- CoPb2 [C2/m]: GGA-PBEsol total magnetic moment per atom 0.33 μ_B/atom
- HfTiZr4Si4 [P4/m], biaxial ε∥ = +1%, (001) plane: r²SCAN computed band gap 0.00 eV
- InGa5AsBi5 [P3m1]: PET-MAD-S 1.6 (machine-learned potential) lowest Γ-point phonon frequency excluding acoustic modes (imaginary reported as negative) 23.35 cm^-1
- R-Nb2O5 [C2/m]: HSE06 computed band gap 3.86 eV [expt.: Nb2O5 (amorphous): band gap 3.4 eV]
- MgYAu2 [Amm2]: r²SCAN bulk elastic modulus 81 GPa
- TiCo2Al5 [I4/mmm]: vdW-DF-cx electronic DOS in a window of about ±0.2 eV centered on the Fermi energy 0.528 states/eV per atom
- GaVSe4 [Pnc2]: MGGAC electronic DOS in a window of about ±0.4 eV centered on the Fermi energy 0.484 states/eV per atom
- Ga4AlN2As3 [R3m]: LDA (remark: doubtful: it includes the strain energy of another functional's geometry) formation energy per atom -0.30 eV atom⁻¹
- Hg3S2Se [R3m]: r²SCAN formation energy per atom -0.23 eV atom⁻¹
- GaBiO4 [Cmmm]: AM05 computed band gap 0.00 eV
- Ti2Co4Al3 [P-3m1]: GGA-PBEsol formation energy per atom -0.54 eV atom⁻¹
- LuMn2Si2 [I4/mmm]: GGA-PBEsol electronic DOS in a window of about ±0.2 eV centered on the Fermi energy 0.511 states/eV per atom, spin polarization near EF 0.29 %, highest spin moment of any atom 1.755 μ_B
- Ag3TlZrS4 [P-43m]: r²SCAN computed band gap 2.23 eV
- Fe6CoMn2Ni3 [P4mm]: GGA-PBEsol (remark: doubtful) average volume per atom 10.6 Å^3/atom
- CrIr3 [P63/mmc], +2.25% strain applied along the [0001] axis: GGA-PBEsol mean lateral strain ε_lat -0.473 %
- BaCaMnO4 [I4mm], +0.5% strain applied along the [001] axis: HSE06 average volume per atom 13.2 Å^3/atom